DFT-HSE06 predicts that the point defect Moᵢ in elemental silicon-I (uncharged) (remark: from a small supercell, whose images affect the defect strongly) has an isotropic on-site force constant of Mo of 16.1 eV/Å².

B3LYP-D4/C-PCM predicts that bond-breaking attack by water, assisted by H2NCH2CH2NH2, on the Si–O bond of the low-k SiOCH model cluster Si(CH₃)₃–OSiH₃ in the aqueous phase (3 added explicit waters, c(etchant) = 1 mol/L, along the associative path) (remark: this method missed its lab check) has a ΔG(lower → upper point) at T = 25 °C using the barrier-determining pair from ωB97M-V of 93.0 kJ/mol.